brannerite-type MgV2O6 (space group C2/m) by DD-r2SCANH -> lowest direct band-to-band transition energy minus band gap in DD-r2SCANH 0.01 eV
BeP2 (beryllium diphosphide) (space group C2/c) by DD-r2SCANH -> lowest direct band-to-band transition energy minus band gap in DD-r2SCANH 0.11 eV